formula	space group	system	functional	hole mass (harmonic mean over directions) [m_e]	energy relative to the unstrained cell [meV/atom]	uniaxial stress, positive in tension [GPa]
trigonal YLuAl2O6	#164	+1% [1-100] uniaxial strain	r2SCAN	1.267	0.576	1.857